Relaxed structures from a DFT study of the reaction O-H* + GaMe3 → O-GaMe2* + CH4 (first ligand exchange) on amorphous InGaZnO4 with 6.9 OH per nm²

They can include metastable forms, forms that only their symmetry keeps from distorting, and reference structures, such as a clean host or a free molecule. Many lattices were held, and may come from another functional. Learned potentials proposed many of the starting structures, and made any amorphous part.

A slab (3 C, 13 Ga, 23 H, 12 In, 55 O and 12 Zn atoms), relaxed in r2SCAN+rVV10 with the first 49 atoms held:
118
Lattice="10.829 0 0 0.3179 10.7511 0 0 0 27.5" pbc="T T F"
H 6.159 1.301 6.038
H 9.985 6.903 6
O 6.706 1.677 6.732
H 1.832 8.44 6.737
O 10.09 6.826 6.95
O 8.868 9.608 7.05
H 6.772 5.285 7.134
O 2.513 8.651 7.381
H 3.297 10.146 7.561
Zn 3.717 7.121 7.902
Zn 6.086 3.032 8.03
O 6.423 4.947 7.963
O 2.601 5.678 8.016
In 7.698 0.346 8.124
Zn 0.766 6.134 8.088
Ga 9.493 8.29 8.071
O 3.888 10.652 8.162
O 5.386 7.717 8.442
O 4.489 2.702 9.114
O 0.259 7.92 9.051
O 1.716 3.176 9.243
Zn 1.709 9.127 9.236
Ga 4.83 9.322 9.173
O 7.258 2.042 9.269
In 2.622 1.39 9.402
H 9.552 5.044 9.396
O 10.501 5.272 9.447
O 8.415 7.617 9.45
O 6.345 10.305 9.376
In 3.377 4.463 9.578
In 6.727 6.307 9.645
O 9.246 10.39 9.787
O 0.994 0.127 9.881
O 3.435 8.628 10.243
In 5.629 1.426 10.6
O 8.09 4.944 10.619
O 4.987 5.459 10.582
Ga 10.218 0.599 10.681
O 9.913 2.411 10.734
Zn 8.079 2.971 10.749
In 10.23 7.105 10.838
In 7.68 9.351 10.783
In 0.573 3.853 10.89
O 3.678 0.929 11.12
O 2.184 5.177 11.183
Zn 4.381 7.154 11.381
O 6.286 7.765 11.385
O 6.467 2.804 11.964
Zn 2.419 8.978 11.968
O 0.568 8.51 11.874
O 6.581 0.07 11.983
O 1.541 2.35 12.116
O 10.407 5.537 12.221
Zn 5.664 4.574 12.296
Ga 8.679 4.976 12.44
O 8.772 8.312 12.44
O 9.95 0.349 12.528
Ga 2.899 1.189 12.873
O 3.289 7.311 12.907
Ga 7.119 7.544 13.091
Ga 10.28 9.337 13.086
O 8.912 3.289 13.198
O 7.18 5.71 13.232
In 2.279 5.437 13.285
O 3.053 10.098 13.338
In 10.763 2.172 13.456
In 6.537 1.254 13.611
O 4.254 4.624 13.671
O 4.45 1.657 13.897
O 5.999 8.485 14.2
Zn 4.091 8.59 14.172
O 1.643 1.335 14.468
O 0.982 4.062 14.519
Ga 4.737 3.257 14.777
O 1.23 6.626 14.841
O 10.81 9.625 14.831
O 6.606 2.941 15.027
Ga 8.407 3.35 15.006
O 7.426 0.04 15.096
Zn 1.898 10.287 15.203
H 1.798 7.29 15.303
O 8.394 7.914 15.434
O 9.75 2.119 15.462
O 9.129 4.95 15.53
Ga 7.026 9.173 15.584
O 2.869 8.638 15.729
Zn 9.231 0.32 15.764
Ga 0.196 5.322 15.751
In 1.533 2.553 16.119
Zn 10.26 8.422 16.233
O 3.643 3.187 16.304
Ga 8.39 6.371 16.464
H 3.283 8.658 16.601
H 3.735 3.938 16.904
O 1.449 0.657 17.022
O 10.226 6.67 17.024
O 6.058 8.95 17.108
O 0.979 4.289 17.171
O 10.022 10.043 17.349
O 6.945 6.013 17.445
H 0.673 0.403 17.545
H 6.479 6.849 17.61
H 6.065 9.699 17.71
H 0.552 4.355 18.042
H 9.452 9.937 18.118
H 2.225 6.858 18.218
H 1.639 8.514 18.495
H 8.406 8.217 18.849
C 1.639 7.492 18.893
H 9.525 4.407 19.121
Ga 10.617 6.804 19.058
C 9.159 8.045 19.629
C 10.28 4.94 19.713
H 0.323 4.286 19.846
H 2.163 7.519 19.854
H 9.556 9.014 19.952
H 8.611 7.623 20.478
H 9.847 5.043 20.714

A slab (3 C, 13 Ga, 23 H, 12 In, 55 O and 12 Zn atoms), relaxed in r2SCAN+rVV10 with the first 49 atoms held:
118
Lattice="10.829 0 0 0.3179 10.7511 0 0 0 27.5" pbc="T T F"
H 6.159 1.301 6.038
H 9.985 6.903 6
O 6.706 1.677 6.732
H 1.832 8.44 6.737
O 10.09 6.826 6.95
O 8.868 9.608 7.05
H 6.772 5.285 7.134
O 2.513 8.651 7.381
H 3.297 10.146 7.561
Zn 3.717 7.121 7.902
Zn 6.086 3.032 8.03
O 6.423 4.947 7.963
O 2.601 5.678 8.016
In 7.698 0.346 8.124
Zn 0.766 6.134 8.088
Ga 9.493 8.29 8.071
O 3.888 10.652 8.162
O 5.386 7.717 8.442
O 4.489 2.702 9.114
O 0.259 7.92 9.051
O 1.716 3.176 9.243
Zn 1.709 9.127 9.236
Ga 4.83 9.322 9.173
O 7.258 2.042 9.269
In 2.622 1.39 9.402
H 9.552 5.044 9.396
O 10.501 5.272 9.447
O 8.415 7.617 9.45
O 6.345 10.305 9.376
In 3.377 4.463 9.578
In 6.727 6.307 9.645
O 9.246 10.39 9.787
O 0.994 0.127 9.881
O 3.435 8.628 10.243
In 5.629 1.426 10.6
O 8.09 4.944 10.619
O 4.987 5.459 10.582
Ga 10.218 0.599 10.681
O 9.913 2.411 10.734
Zn 8.079 2.971 10.749
In 10.23 7.105 10.838
In 7.68 9.351 10.783
In 0.573 3.853 10.89
O 3.678 0.929 11.12
O 2.184 5.177 11.183
Zn 4.381 7.154 11.381
O 6.286 7.765 11.385
O 6.467 2.804 11.964
Zn 2.419 8.978 11.968
O 0.563 8.506 11.889
O 6.577 0.067 11.985
O 1.531 2.306 12.086
O 10.395 5.54 12.214
Zn 5.665 4.572 12.299
Ga 8.671 4.977 12.443
O 9.953 0.342 12.533
O 8.762 8.318 12.466
Ga 2.893 1.196 12.877
O 3.306 7.326 12.915
Ga 7.103 7.546 13.087
Ga 10.282 9.335 13.109
O 8.9 3.288 13.197
O 7.168 5.713 13.225
In 2.297 5.449 13.265
O 3.023 10.112 13.346
In 10.769 2.173 13.45
In 6.542 1.261 13.608
O 4.252 4.617 13.668
O 4.452 1.648 13.896
O 6.004 8.474 14.229
Zn 4.088 8.621 14.179
O 0.965 4.064 14.386
O 1.658 1.389 14.507
Ga 4.711 3.246 14.782
O 1.187 6.65 14.767
O 10.802 9.631 14.865
O 6.592 2.95 15.021
Ga 8.394 3.357 15.005
O 7.433 0.046 15.097
Zn 1.889 10.338 15.22
H 1.747 7.289 15.263
O 9.751 2.134 15.45
O 9.096 4.992 15.476
O 8.403 7.927 15.546
Ga 0.177 5.283 15.612
Ga 7.032 9.183 15.605
O 2.865 8.681 15.741
Zn 9.238 0.334 15.777
In 1.462 2.624 16.163
O 3.615 3.213 16.308
Zn 10.265 8.433 16.286
Ga 8.437 6.365 16.534
H 3.306 8.713 16.599
H 3.704 3.991 16.872
O 1.4 0.7 17.04
O 0.826 4.349 17.117
O 10.284 6.662 17.051
O 6.071 9.034 17.146
O 9.965 10.055 17.401
H 7.275 1.715 17.517
H 0.649 0.449 17.596
O 7.042 6.007 17.593
H 5.933 9.868 17.606
H 2.675 6.714 17.734
H 6.551 6.83 17.74
H 8.827 2.489 17.96
H 7.299 3.409 18.06
H 9.303 10.014 18.098
C 7.76 2.428 18.188
Ga 0.473 5.682 18.487
C 2.121 6.729 18.679
H 1.903 7.772 18.929
H 7.636 2.11 19.224
H 9.023 4.87 19.308
H 2.774 6.33 19.46
C 9.998 5.019 19.779
H 10.326 4.062 20.194
H 9.868 5.72 20.608

A slab (3 C, 13 Ga, 23 H, 12 In, 55 O and 12 Zn atoms), relaxed in r2SCAN+rVV10 with the first 49 atoms held:
118
Lattice="10.829 0 0 0.3179 10.7511 0 0 0 27.5" pbc="T T F"
H 6.159 1.301 6.038
H 9.985 6.903 6
O 6.706 1.677 6.732
H 1.831 8.44 6.737
O 10.09 6.826 6.95
O 8.868 9.608 7.05
H 6.772 5.285 7.134
O 2.513 8.651 7.381
H 3.297 10.146 7.561
Zn 3.717 7.121 7.902
Zn 6.086 3.032 8.03
O 6.423 4.947 7.963
O 2.601 5.678 8.016
In 7.698 0.346 8.124
Zn 0.766 6.134 8.088
Ga 9.493 8.29 8.071
O 3.888 10.652 8.162
O 5.386 7.717 8.442
O 4.489 2.702 9.114
O 0.259 7.92 9.051
O 1.716 3.176 9.243
Zn 1.709 9.127 9.236
Ga 4.83 9.322 9.173
O 7.258 2.042 9.269
In 2.622 1.39 9.402
H 9.552 5.044 9.396
O 10.501 5.272 9.447
O 6.345 10.305 9.376
O 8.415 7.617 9.45
In 3.377 4.463 9.578
In 6.727 6.307 9.645
O 9.246 10.389 9.787
O 0.994 0.127 9.881
O 3.435 8.629 10.243
In 5.629 1.426 10.6
O 8.09 4.944 10.619
O 4.987 5.459 10.582
Ga 10.218 0.599 10.681
O 9.913 2.411 10.734
Zn 8.079 2.971 10.749
In 10.23 7.105 10.838
In 7.68 9.351 10.783
In 0.573 3.853 10.89
O 3.678 0.929 11.12
O 2.184 5.177 11.183
Zn 4.381 7.154 11.381
O 6.287 7.765 11.385
O 6.467 2.804 11.964
Zn 2.419 8.977 11.968
O 0.557 8.52 11.878
O 6.574 0.071 11.979
O 1.547 2.367 12.178
O 10.408 5.533 12.215
Zn 5.669 4.574 12.299
Ga 8.682 4.972 12.449
O 9.969 0.352 12.534
O 8.76 8.301 12.469
Ga 2.914 1.211 12.876
O 3.303 7.33 12.906
Ga 7.096 7.534 13.074
Ga 10.26 9.339 13.098
O 8.901 3.294 13.222
O 7.175 5.707 13.219
In 2.305 5.427 13.29
O 3.062 10.119 13.309
In 10.753 2.186 13.499
In 6.564 1.287 13.6
O 4.264 4.622 13.671
O 4.453 1.673 13.894
O 6.026 8.435 14.235
Zn 4.123 8.59 14.171
O 0.978 4.082 14.546
O 1.595 1.296 14.571
Ga 4.748 3.263 14.795
O 1.338 6.627 14.829
O 10.799 9.591 14.844
O 7.484 0.01 14.989
O 6.614 2.963 15.021
Zn 1.891 10.194 15.02
Ga 8.412 3.424 15.05
H 1.881 7.279 15.318
O 9.746 2.166 15.486
O 9.126 5.049 15.504
Ga 6.936 9.256 15.638
Zn 9.209 0.356 15.745
Ga 0.216 5.407 15.763
O 2.95 8.734 15.766
O 8.317 8.07 15.885
In 1.506 2.607 16.153
O 3.642 3.205 16.312
Zn 10.269 8.511 16.401
H 3.555 8.982 16.486
Ga 8.513 6.4 16.672
O 5.567 9.53 16.809
H 3.758 3.947 16.917
O 10.354 6.721 17.006
O 0.99 4.359 17.207
O 1.265 0.914 17.352
H 7.038 1.064 17.353
O 10.172 10.233 17.401
H 5.777 10.211 17.458
H 11.04 10.721 17.521
O 7.202 5.682 17.657
H 0.513 4.418 18.041
H 1.715 0.915 18.204
H 8.086 2.204 18.196
C 7.505 1.282 18.323
H 6.897 6.305 18.327
H 7.352 8.578 18.564
H 6.691 1.526 19.016
H 8.937 7.99 19.142
Ga 8.964 10.575 19.066
C 8.168 8.762 19.271
H 10.523 1.312 20.032
C 10.059 0.369 20.339
H 7.761 8.637 20.28
H 0.332 10.359 20.413
H 9.657 0.518 21.346

A slab (3 C, 13 Ga, 23 H, 12 In, 55 O and 12 Zn atoms), relaxed in r2SCAN+rVV10 with the first 49 atoms held:
118
Lattice="10.829 0 0 0.3179 10.7511 0 0 0 27.5" pbc="T T F"
H 6.159 1.301 6.038
H 9.985 6.903 6
O 6.706 1.677 6.732
H 1.831 8.44 6.737
O 10.09 6.826 6.95
O 8.868 9.608 7.05
H 6.772 5.285 7.134
O 2.513 8.651 7.381
H 3.297 10.146 7.561
Zn 3.717 7.121 7.902
Zn 6.086 3.032 8.03
O 6.423 4.947 7.963
O 2.601 5.678 8.016
In 7.698 0.346 8.124
Zn 0.766 6.134 8.088
Ga 9.493 8.29 8.071
O 3.888 10.652 8.162
O 5.386 7.717 8.442
O 4.489 2.702 9.114
O 0.259 7.92 9.051
O 1.716 3.176 9.243
Zn 1.709 9.127 9.236
Ga 4.83 9.322 9.173
O 7.258 2.042 9.269
In 2.622 1.39 9.402
H 9.552 5.044 9.396
O 10.501 5.272 9.447
O 6.345 10.305 9.376
O 8.415 7.617 9.45
In 3.377 4.463 9.578
In 6.727 6.307 9.645
O 9.246 10.389 9.787
O 0.994 0.127 9.881
O 3.435 8.629 10.243
In 5.629 1.426 10.6
O 8.09 4.944 10.619
O 4.987 5.459 10.582
Ga 10.218 0.599 10.681
O 9.913 2.411 10.734
Zn 8.079 2.971 10.749
In 10.23 7.105 10.838
In 7.68 9.351 10.783
In 0.573 3.853 10.89
O 3.678 0.929 11.12
O 2.184 5.177 11.183
Zn 4.381 7.154 11.381
O 6.287 7.765 11.385
O 6.467 2.804 11.964
Zn 2.419 8.977 11.968
O 0.567 8.511 11.874
O 6.582 0.071 11.982
O 1.54 2.349 12.116
O 10.407 5.537 12.221
Zn 5.664 4.575 12.297
Ga 8.678 4.977 12.441
O 8.772 8.312 12.44
O 9.95 0.348 12.527
Ga 2.898 1.189 12.874
O 3.288 7.312 12.907
Ga 7.118 7.546 13.091
Ga 10.28 9.337 13.086
O 8.911 3.288 13.197
O 7.179 5.712 13.231
In 2.279 5.438 13.286
O 3.049 10.099 13.338
In 10.762 2.172 13.455
In 6.536 1.256 13.609
O 4.253 4.623 13.67
O 4.45 1.658 13.896
O 5.996 8.489 14.197
Zn 4.088 8.594 14.173
O 1.642 1.336 14.468
O 0.98 4.064 14.518
Ga 4.736 3.258 14.778
O 1.228 6.629 14.839
O 10.807 9.625 14.831
O 6.605 2.942 15.026
Ga 8.406 3.351 15.005
O 7.425 0.043 15.094
Zn 1.895 10.289 15.206
H 1.796 7.291 15.303
O 8.388 7.919 15.437
O 9.75 2.121 15.463
O 9.127 4.954 15.521
Ga 7.019 9.178 15.584
Ga 0.193 5.325 15.748
O 2.867 8.64 15.73
Zn 9.229 0.321 15.764
In 1.529 2.555 16.119
Zn 10.257 8.423 16.234
O 3.641 3.183 16.303
Ga 8.384 6.372 16.459
H 3.283 8.66 16.602
H 3.741 3.925 16.911
O 1.445 0.658 17.023
O 10.22 6.67 17.02
O 6.046 8.965 17.105
O 0.974 4.291 17.17
O 10.021 10.045 17.349
O 6.936 5.996 17.428
H 0.669 0.403 17.544
H 6.471 6.827 17.616
H 6.036 9.729 17.689
H 0.546 4.354 18.039
H 9.45 9.937 18.118
H 2.228 6.869 18.253
H 1.621 8.526 18.475
H 8.388 8.22 18.838
C 1.622 7.514 18.899
H 9.548 4.398 19.108
Ga 10.605 6.812 19.055
C 9.14 8.047 19.619
C 10.284 4.946 19.71
H 0.338 4.31 19.856
H 2.125 7.572 19.869
H 9.534 9.018 19.944
H 8.593 7.624 20.467
H 9.833 5.041 20.704

A slab (3 C, 13 Ga, 23 H, 12 In, 55 O and 12 Zn atoms), relaxed in r2SCAN+rVV10 with the first 49 atoms held:
118
Lattice="10.829 0 0 0.3179 10.7511 0 0 0 27.5" pbc="T T F"
H 6.159 1.301 6.038
H 9.985 6.903 6
O 6.706 1.677 6.732
H 1.831 8.44 6.737
O 10.09 6.826 6.95
O 8.868 9.608 7.05
H 6.772 5.285 7.134
O 2.513 8.651 7.381
H 3.297 10.146 7.561
Zn 3.717 7.121 7.902
Zn 6.086 3.032 8.03
O 6.423 4.947 7.963
O 2.601 5.678 8.016
In 7.698 0.346 8.124
Zn 0.766 6.134 8.088
Ga 9.493 8.29 8.071
O 3.888 10.652 8.162
O 5.386 7.717 8.442
O 4.489 2.702 9.114
O 0.259 7.92 9.051
O 1.716 3.176 9.243
Zn 1.709 9.127 9.236
Ga 4.83 9.322 9.173
O 7.258 2.042 9.269
In 2.622 1.39 9.402
H 9.552 5.044 9.396
O 10.501 5.272 9.447
O 6.345 10.305 9.376
O 8.415 7.617 9.45
In 3.377 4.463 9.578
In 6.727 6.307 9.645
O 9.246 10.389 9.787
O 0.994 0.127 9.881
O 3.435 8.629 10.243
In 5.629 1.426 10.6
O 8.09 4.944 10.619
O 4.987 5.459 10.582
Ga 10.218 0.599 10.681
O 9.913 2.411 10.734
Zn 8.079 2.971 10.749
In 10.23 7.105 10.838
In 7.68 9.351 10.783
In 0.573 3.853 10.89
O 3.678 0.929 11.12
O 2.184 5.177 11.183
Zn 4.381 7.154 11.381
O 6.287 7.765 11.385
O 6.467 2.804 11.964
Zn 2.419 8.977 11.968
O 0.56 8.514 11.883
O 6.574 0.068 11.985
O 1.537 2.358 12.143
O 10.41 5.539 12.216
Zn 5.671 4.571 12.295
Ga 8.682 4.982 12.444
O 9.951 0.34 12.53
O 8.761 8.303 12.481
Ga 2.896 1.199 12.872
O 3.297 7.322 12.899
Ga 7.093 7.536 13.07
Ga 10.277 9.332 13.111
O 8.896 3.304 13.21
O 7.178 5.71 13.224
In 2.305 5.426 13.29
O 3.067 10.106 13.322
In 10.735 2.181 13.462
In 6.543 1.26 13.618
O 4.273 4.626 13.675
O 4.441 1.667 13.899
O 6.027 8.422 14.244
Zn 4.114 8.581 14.166
O 1.584 1.3 14.491
O 0.975 4.075 14.525
Ga 4.754 3.261 14.786
O 1.381 6.586 14.877
O 10.794 9.584 14.864
O 6.615 2.948 15.026
Ga 8.412 3.413 15.034
O 7.417 0.01 15.075
Zn 1.916 10.229 15.119
H 1.906 7.271 15.344
O 9.726 2.128 15.448
O 9.133 5.023 15.531
Zn 9.192 0.317 15.735
Ga 6.889 9.227 15.686
Ga 0.228 5.376 15.783
O 2.944 8.689 15.762
O 8.297 8.092 16.017
In 1.533 2.581 16.091
O 3.646 3.194 16.306
Zn 10.267 8.511 16.439
H 3.583 8.894 16.469
Ga 8.524 6.376 16.692
O 5.466 9.389 16.819
H 3.743 3.939 16.912
O 10.363 6.704 17.009
O 1.452 0.695 17.09
O 0.934 4.245 17.215
O 10.234 10.269 17.415
H 0.32 10.67 17.406
H 5.704 9.928 17.583
O 7.193 5.691 17.68
H 2.053 0.553 17.83
H 6.938 0.561 17.944
H 9.605 2.527 17.982
H 0.337 4.107 17.965
H 6.666 6.384 18.091
H 7.389 9.687 18.696
C 7.245 0.008 18.841
C 9.809 2.185 19.004
Ga 9.171 0.306 19.22
H 10.885 2.255 19.201
H 6.612 0.341 19.67
H 9.291 2.859 19.693
H 10.168 8.826 20.325
H 0.672 9.985 20.427
C 10.414 9.878 20.5
H 10.135 10.115 21.532

A slab (3 C, 13 Ga, 23 H, 12 In, 55 O and 12 Zn atoms), relaxed in r2SCAN+rVV10 with the first 49 atoms held:
118
Lattice="10.829 0 0 0.3179 10.7511 0 0 0 27.5" pbc="T T F"
H 6.159 1.301 6.038
H 9.985 6.903 6
O 6.706 1.677 6.732
H 1.832 8.44 6.737
O 10.09 6.826 6.95
O 8.868 9.608 7.05
H 6.772 5.285 7.134
O 2.513 8.651 7.381
H 3.297 10.146 7.561
Zn 3.717 7.121 7.902
Zn 6.086 3.032 8.03
O 6.423 4.947 7.963
O 2.601 5.678 8.016
In 7.698 0.346 8.124
Zn 0.766 6.134 8.088
Ga 9.493 8.29 8.071
O 3.888 10.652 8.162
O 5.386 7.717 8.442
O 4.489 2.702 9.114
O 0.259 7.92 9.051
O 1.716 3.176 9.243
Zn 1.709 9.127 9.236
Ga 4.83 9.322 9.173
O 7.258 2.042 9.269
In 2.622 1.39 9.402
H 9.552 5.044 9.396
O 10.501 5.272 9.447
O 8.415 7.617 9.45
O 6.345 10.305 9.376
In 3.377 4.463 9.578
In 6.727 6.307 9.645
O 9.246 10.39 9.787
O 0.994 0.127 9.881
O 3.435 8.628 10.243
In 5.629 1.426 10.6
O 8.09 4.944 10.619
O 4.987 5.459 10.582
Ga 10.218 0.599 10.681
O 9.913 2.411 10.734
Zn 8.079 2.971 10.749
In 10.23 7.105 10.838
In 7.68 9.351 10.783
In 0.573 3.853 10.89
O 3.678 0.929 11.12
O 2.184 5.177 11.183
Zn 4.381 7.154 11.381
O 6.286 7.765 11.385
O 6.467 2.804 11.964
Zn 2.419 8.978 11.968
O 0.567 8.507 11.88
O 6.588 0.073 11.982
O 1.536 2.357 12.122
O 10.402 5.536 12.221
Zn 5.663 4.574 12.299
Ga 8.674 4.975 12.444
O 8.772 8.317 12.436
O 9.95 0.352 12.528
Ga 2.89 1.195 12.871
O 3.295 7.316 12.905
Ga 7.124 7.547 13.096
Ga 10.279 9.341 13.084
O 8.899 3.288 13.208
O 7.174 5.712 13.23
In 2.293 5.426 13.288
O 3.032 10.107 13.338
In 10.757 2.182 13.465
In 6.535 1.266 13.604
O 4.249 4.6 13.664
O 4.451 1.647 13.875
O 5.991 8.499 14.194
Zn 4.087 8.608 14.154
O 1.638 1.351 14.477
O 0.965 4.065 14.536
Ga 4.706 3.237 14.785
O 10.812 9.645 14.831
O 1.327 6.594 14.857
O 6.583 2.941 15.045
Ga 8.389 3.348 15.017
O 7.406 0.062 15.111
Zn 1.905 10.304 15.199
H 1.88 7.27 15.309
O 8.388 7.92 15.375
O 9.733 2.113 15.469
O 9.105 4.937 15.555
Ga 7.036 9.179 15.562
O 2.905 8.676 15.746
Zn 9.223 0.314 15.763
Ga 0.22 5.337 15.78
In 1.49 2.555 16.142
Zn 10.332 8.422 16.222
O 3.585 3.155 16.274
Ga 8.509 6.425 16.456
H 3.357 8.729 16.596
O 1.418 0.643 17.031
O 10.306 6.697 16.954
H 3.997 3.372 17.128
O 6.146 8.919 17.143
O 0.854 4.226 17.24
O 9.964 10.02 17.361
H 0.65 0.387 17.562
O 7.086 6.31 17.586
H 6.637 7.182 17.649
H 5.857 3.388 17.715
H 6.081 9.693 17.709
H 0.203 4.162 17.956
H 8.951 3.677 18.114
H 9.342 9.94 18.09
H 4.682 4.562 18.417
C 5.536 3.905 18.627
C 8.865 4.274 19.032
H 9.612 5.077 19.022
Ga 7.039 5.06 19.235
H 5.227 3.159 19.364
H 9.092 3.614 19.876
H 5.824 6.965 20.47
C 6.721 6.37 20.673
H 7.566 7.056 20.784
H 6.57 5.875 21.637

A slab (3 C, 13 Ga, 23 H, 12 In, 55 O and 12 Zn atoms), relaxed in r2SCAN+rVV10 with the first 49 atoms held:
118
Lattice="10.829 0 0 0.3179 10.7511 0 0 0 27.5" pbc="T T F"
H 6.159 1.301 6.038
H 9.985 6.903 6
O 6.706 1.677 6.732
H 1.831 8.44 6.737
O 10.09 6.826 6.95
O 8.868 9.608 7.05
H 6.772 5.285 7.134
O 2.513 8.651 7.381
H 3.297 10.146 7.561
Zn 3.717 7.121 7.902
Zn 6.086 3.032 8.03
O 6.423 4.947 7.963
O 2.601 5.678 8.016
In 7.698 0.346 8.124
Zn 0.766 6.134 8.088
Ga 9.493 8.29 8.071
O 3.888 10.652 8.162
O 5.386 7.717 8.442
O 4.489 2.702 9.114
O 0.259 7.92 9.051
O 1.716 3.176 9.243
Zn 1.709 9.127 9.236
Ga 4.83 9.322 9.173
O 7.258 2.042 9.269
In 2.622 1.39 9.402
H 9.552 5.044 9.396
O 10.501 5.272 9.447
O 6.345 10.305 9.376
O 8.415 7.617 9.45
In 3.377 4.463 9.578
In 6.727 6.307 9.645
O 9.246 10.389 9.787
O 0.994 0.127 9.881
O 3.435 8.629 10.243
In 5.629 1.426 10.6
O 8.09 4.944 10.619
O 4.987 5.459 10.582
Ga 10.218 0.599 10.681
O 9.913 2.411 10.734
Zn 8.079 2.971 10.749
In 10.23 7.105 10.838
In 7.68 9.351 10.783
In 0.573 3.853 10.89
O 3.678 0.929 11.12
O 2.184 5.177 11.183
Zn 4.381 7.154 11.381
O 6.287 7.765 11.385
O 6.467 2.804 11.964
Zn 2.419 8.977 11.968
O 0.568 8.507 11.88
O 6.59 0.074 11.982
O 1.537 2.358 12.122
O 10.402 5.535 12.222
Zn 5.66 4.573 12.298
Ga 8.673 4.974 12.444
O 8.773 8.317 12.434
O 9.951 0.353 12.528
Ga 2.892 1.196 12.871
O 3.293 7.315 12.904
Ga 7.125 7.548 13.099
Ga 10.279 9.342 13.082
O 8.899 3.287 13.208
O 7.173 5.712 13.229
In 2.289 5.426 13.288
O 3.031 10.107 13.338
In 10.758 2.182 13.464
In 6.537 1.267 13.604
O 4.247 4.601 13.665
O 4.452 1.646 13.875
O 5.989 8.501 14.192
Zn 4.085 8.607 14.154
O 1.639 1.352 14.476
O 0.964 4.066 14.537
Ga 4.706 3.237 14.784
O 10.811 9.645 14.829
O 1.318 6.598 14.854
O 6.583 2.942 15.045
Ga 8.389 3.345 15.017
O 7.407 0.063 15.111
Zn 1.9 10.304 15.195
H 1.877 7.269 15.309
O 8.385 7.916 15.36
O 9.733 2.111 15.469
O 9.104 4.934 15.555
Ga 7.038 9.179 15.558
O 2.901 8.676 15.745
Zn 9.224 0.313 15.766
Ga 0.217 5.337 15.78
In 1.49 2.555 16.141
Zn 10.338 8.417 16.216
O 3.585 3.152 16.274
Ga 8.505 6.424 16.447
H 3.352 8.731 16.595
O 1.414 0.642 17.028
O 10.3 6.696 16.953
H 3.993 3.38 17.127
O 6.157 8.916 17.145
O 0.852 4.226 17.241
O 9.958 10.01 17.358
H 0.65 0.388 17.566
O 7.078 6.311 17.572
H 6.634 7.185 17.637
H 5.846 3.378 17.734
H 6.095 9.69 17.712
H 0.199 4.161 17.955
H 8.941 3.677 18.114
H 9.331 9.922 18.082
H 4.677 4.576 18.408
C 5.524 3.916 18.634
C 8.856 4.278 19.029
H 9.606 5.078 19.017
Ga 7.033 5.073 19.228
H 5.206 3.186 19.384
H 9.079 3.621 19.877
H 5.821 6.983 20.462
C 6.725 6.396 20.657
H 7.567 7.088 20.749
H 6.592 5.91 21.629

A slab (2 C, 13 Ga, 19 H, 12 In, 55 O and 12 Zn atoms), relaxed in r2SCAN+rVV10 with the first 49 atoms held:
113
Lattice="10.829 0 0 0.3179 10.7511 0 0 0 27.5" pbc="T T F"
H 6.159 1.301 6.038
H 9.985 6.903 6
O 6.706 1.677 6.732
H 1.831 8.44 6.737
O 10.09 6.826 6.95
O 8.868 9.608 7.05
H 6.772 5.285 7.134
O 2.513 8.651 7.381
H 3.297 10.146 7.561
Zn 3.717 7.121 7.902
Zn 6.086 3.032 8.03
O 6.423 4.947 7.963
O 2.601 5.678 8.016
In 7.698 0.346 8.124
Zn 0.766 6.134 8.088
Ga 9.493 8.29 8.071
O 3.888 10.652 8.162
O 5.386 7.717 8.442
O 4.489 2.702 9.114
O 0.259 7.92 9.051
O 1.716 3.176 9.243
Zn 1.709 9.127 9.236
Ga 4.83 9.322 9.173
O 7.258 2.042 9.269
In 2.622 1.39 9.402
H 9.552 5.044 9.396
O 10.501 5.272 9.447
O 6.345 10.305 9.376
O 8.415 7.617 9.45
In 3.377 4.463 9.578
In 6.727 6.307 9.645
O 9.246 10.389 9.787
O 0.994 0.127 9.881
O 3.435 8.629 10.243
In 5.629 1.426 10.6
O 8.09 4.944 10.619
O 4.987 5.459 10.582
Ga 10.218 0.599 10.681
O 9.913 2.411 10.734
Zn 8.079 2.971 10.749
In 10.23 7.105 10.838
In 7.68 9.351 10.783
In 0.573 3.853 10.89
O 3.678 0.929 11.12
O 2.184 5.177 11.183
Zn 4.381 7.154 11.381
O 6.287 7.765 11.385
O 6.467 2.804 11.964
Zn 2.419 8.977 11.968
O 0.564 8.507 11.888
O 6.574 0.066 11.984
O 1.529 2.304 12.085
O 10.396 5.54 12.215
Zn 5.665 4.572 12.297
Ga 8.672 4.977 12.442
O 9.952 0.342 12.533
O 8.763 8.317 12.462
Ga 2.892 1.196 12.875
O 3.307 7.327 12.915
Ga 7.106 7.545 13.087
Ga 10.281 9.335 13.107
O 8.9 3.285 13.195
O 7.168 5.712 13.224
In 2.298 5.449 13.263
O 3.025 10.111 13.346
In 10.767 2.173 13.45
In 6.541 1.26 13.607
O 4.253 4.617 13.667
O 4.451 1.649 13.896
O 6.006 8.476 14.228
Zn 4.092 8.624 14.176
O 0.964 4.063 14.382
O 1.653 1.386 14.506
Ga 4.713 3.247 14.782
O 1.186 6.653 14.762
O 10.809 9.629 14.862
O 6.592 2.945 15.031
Ga 8.392 3.358 15
O 7.447 0.043 15.081
Zn 1.891 10.334 15.218
H 1.751 7.284 15.262
O 9.743 2.138 15.465
O 9.098 4.991 15.471
O 8.413 7.923 15.52
Ga 0.18 5.283 15.608
Ga 7.046 9.184 15.596
O 2.874 8.681 15.744
Zn 9.247 0.33 15.773
In 1.465 2.622 16.16
O 3.615 3.213 16.305
Zn 10.273 8.425 16.279
Ga 8.435 6.367 16.521
H 3.317 8.724 16.6
H 3.697 3.995 16.865
O 1.404 0.697 17.036
O 10.281 6.656 17.047
O 0.848 4.355 17.107
O 6.114 9.044 17.155
O 9.953 10.04 17.396
H 0.665 0.45 17.609
O 7.034 6.027 17.573
H 5.948 9.888 17.586
H 6.555 6.856 17.725
H 2.56 6.839 17.832
H 9.277 9.973 18.077
Ga 0.422 5.643 18.495
C 2.044 6.702 18.789
H 9.001 4.612 19.129
H 1.812 7.69 19.197
H 2.735 6.21 19.478
C 9.893 4.909 19.689
H 10.281 4.027 20.207
H 9.586 5.637 20.444
